First-principles data

When monoclinic BaLaFeSnO6 [Pc] (same cell size and shape as SrLaFeSnO6) is calculated with DFT (PBEsol), the bulk modulus B0 is 181 GPa. When orthorhombic AgAuBi8 [C222] is calculated with MACE-MPA-0 (machine-learned potential), the bulk modulus B0 is 50 GPa. When tetragonal CoNi5Ir [I4mm] is calculated with PET-OMat-S (machine-learned potential), the bulk modulus B0 is 212 GPa. When rhombohedral MgMn2SiO6 [R3] is calculated with MACE-MPA-0 (machine-learned potential) (remark: not the ground state), the bulk modulus B0 is 161 GPa. When Mg2Ge2P3As [C2] is calculated with PET-MAD-S 1.6 (machine-learned potential), the bulk modulus B0 is 63 GPa. When rhombohedral Au4Co3IrTe8 [R-3m] is calculated with DFT (PBEsol), the bulk modulus B0 is 78 GPa. When tetragonal Pd6AuAg [P4/mmm] is calculated with DFT (r2SCAN), the bulk modulus B0 is 170 GPa. When cubic Tl2LiGaF6 [Fm-3m] is calculated with DFT (PBEsol), the bulk modulus B0 is 52 GPa.